* *CH₂CHCCH + *O → *CHCHCCH + *OH on Ru(10-15): rev-vdW-DF2 (remark: not checked against measurements) reaction energy (each species adsorbed separately) 0.19 eV
* the reaction MoO2(acac)2* → MoO2(CH3C(O)CHC(CH2)O)(acac)* + H* on Mo(321), acac: acetylacetonate: optB88-vdW//rev-vdW-DF2 (remark: this method puts whole depositions too far uphill) reaction energy (each species adsorbed separately) -1.72 eV
* a-SiO₂ (4.1 OH/nm²), reaction O-H* + RuCpEt(CO)2 → O-Ru(C5H5)(CO)2* + C2H6 (RuCpEt(CO)2 = dicarbonyl(cyclopentadienyl)(ethyl)ruthenium) at a full inhibitor layer of (dimethylamino)trimethylsilane (bound by SiMe3(NMe2) + H* → SiC3H9* + C2H7N; 2.8 per nm²), less one molecule per cell,, lateral cell area: 1.45 nm²: HSE06-D3(BJ)//r2SCAN+rVV10 (remark: not checked against measurements; one patch of a glass that a learned potential made; the slab has a lower form) reaction energy (from the separated reactants to the adsorbed products) -0.12 eV, reaction energy (from the separated reactants to the separated products) -0.34 eV
* reaction Mo(cyclo[CCHCHCHCHCH])(C6H6)* → Mo(C6H6)* + cyclo[CCHCHCHCHCH]* on Si-terminated hexagonal MoSi2(10-11): RPBE//rev-vdW-DF2 (remark: this method puts whole depositions too far uphill) reaction energy (each species adsorbed separately) -1.20 eV